{"formula": "ZnHgAsBr", "sg": "P3m1, #156", "xc": "SevenNet-l3i5 (machine-learned potential)", "E_f [eV/atom]": -0.3}
{"formula": "rubidium chromium sulfide Rb4CrS4", "sg": "P-43m, #215", "xc": "optB88-vdW", "remark": "doubtful: it includes the strain energy of another functional's geometry", "E_f [eV/atom]": -1.3}
{"formula": "ordered MnSe0.5Te0.5", "sg": "R3m, #160", "case": "ferromagnetic", "xc": "PBE", "remark": "doubtful: it includes the strain energy of another functional's geometry", "E_f [eV/atom]": -0.2}
{"formula": "ruthenium cobalt palladium silicide RuCo2PdSi8", "sg": "P4/mmm, #123", "xc": "RPBE", "E_f [eV/atom]": -0.3}
{"formula": "Zn2HfSiO6", "sg": "R3, #146", "xc": "SevenNet-l3i5+D3(BJ) (machine-learned potential)", "E_f [eV/atom]": -2.4}
{"formula": "Au4NBr", "sg": "P-43m", "xc": "LDA", "E_f [eV/atom]": 0.6}
{"formula": "Bi2Sb2P3Cl3", "sg": "Cm", "xc": "r²SCAN", "remark": "doubtful: it includes the strain energy of another functional's geometry", "E_f [eV/atom]": -0.1}
{"formula": "Nb3TiO8", "sg": "P2/m", "xc": "LDA", "remark": "doubtful: it includes the strain energy of another functional's geometry", "E_f [eV/atom]": -3.2}
{"formula": "ScMn6Sn4Ge2", "sg": "P6/mmm", "xc": "PBE", "E_f [eV/atom]": -0.2}
{"formula": "molybdenum carbide Mo2C", "sg": "Pbcn, #60", "xc": "MACE-MPA-0 (machine-learned potential)", "E_f [eV/atom]": -0.2, "lab value": "formation enthalpy = -52.3 kJ/mol (orthorhombic, 298 K)"}
{"formula": "Be2InN2Cl", "sg": "P-6m2", "xc": "PET-MAD-S 1.6+D3(BJ) (machine-learned potential)", "E_f [eV/atom]": -0.6}
{"formula": "hafnium molybdenum nitride Hf3Mo2N5", "sg": "R-3m, #166", "xc": "SCAN", "remark": "doubtful: it includes the strain energy of another functional's geometry", "E_f [eV/atom]": -1.3}
{"formula": "ordered GaSe0.5S0.5", "sg": "P-6m2, #187", "xc": "LDA", "E_f [eV/atom]": -0.7}
{"formula": "hafnium zirconium oxide HfZr2O6", "sg": "P-3m1, #164", "xc": "PBEsol", "E_f [eV/atom]": -3.5}
{"formula": "MgMn6Ga3As3", "sg": "P-6m2", "xc": "PET-OMat-S (machine-learned potential)", "E_f [eV/atom]": -0.2}
{"formula": "lanthanum bismuth aluminum oxide LaBiAl2O6", "sg": "R32, #155", "xc": "r²SCAN", "E_f [eV/atom]": -2.9}
{"formula": "tungsten tin sulfide WSnS4", "sg": "P-6m2, #187", "xc": "rVV10", "E_f [eV/atom]": -0.4}
{"formula": "ordered SnS1.8Se0.2", "sg": "P3m1, #156", "xc": "PBE+D3(BJ)", "E_f [eV/atom]": -0.5}
{"formula": "potassium zinc lutetium hydride KZnLuH6", "sg": "P3m1, #156", "xc": "MACE-MPA-0 (machine-learned potential)", "E_f [eV/atom]": -0.2}
{"formula": "NaSbP2", "sg": "Fd-3m, #227", "xc": "PBE", "E_f [eV/atom]": 0.8}
{"formula": "Fe3Rh", "sg": "R-3m", "xc": "PBEsol", "remark": "doubtful: it includes the strain energy of another functional's geometry", "E_f [eV/atom]": 0.1}
{"formula": "lithium copper hydride LiCuH2", "sg": "R-3m, #166", "case": "relaxed from R-3m", "xc": "optB88-vdW", "remark": "doubtful: it includes the strain energy of another functional's geometry", "E_f [eV/atom]": -0.2}
{"formula": "Co-Ni-Sn compound CoNiSn2", "sg": "Pmm2, #25", "xc": "r²SCAN", "remark": "doubtful: it includes the strain energy of another functional's geometry", "E_f [eV/atom]": 0.2}
{"formula": "ordered WSe1.5Te0.5", "sg": "Cm, #8", "xc": "rVV10", "E_f [eV/atom]": -0.3}
{"formula": "platinum iridium nickel silicide Pt2IrNiSi4", "sg": "Pm, #6", "xc": "MACE-MPA-0 (machine-learned potential)", "E_f [eV/atom]": -0.7}
{"formula": "Ti-Nb-Al compound TiNbAl6", "sg": "C2/m, #12", "xc": "MACE-MPA-0 (machine-learned potential)", "E_f [eV/atom]": -0.4}
{"formula": "magnesium aluminum niobium oxide Mg4AlNbO8", "sg": "I-4, #82", "xc": "r²SCAN", "remark": "doubtful: it includes the strain energy of another functional's geometry", "E_f [eV/atom]": -3.0}
{"formula": "YZrNO2", "sg": "Pmma, #51", "xc": "rSCAN", "remark": "doubtful: it includes the strain energy of another functional's geometry", "E_f [eV/atom]": -2.8}
{"formula": "Ge3HfTi2O9", "sg": "P4mm, #99", "xc": "RPBE", "remark": "doubtful: it includes the strain energy of another functional's geometry", "E_f [eV/atom]": -2.1}
{"formula": "Mn-Fe-Pt-Ni compound MnFePtNi9", "sg": "P4mm, #99", "xc": "PBE", "remark": "doubtful: it includes the strain energy of another functional's geometry", "E_f [eV/atom]": -0.1}
{"formula": "LuScO2I2", "sg": "P4mm, #99", "xc": "optB88-vdW", "E_f [eV/atom]": -3.0}
{"formula": "SnSSe", "sg": "P63mc, #186", "xc": "r²SCAN", "remark": "doubtful: it includes the strain energy of another functional's geometry", "E_f [eV/atom]": -0.1}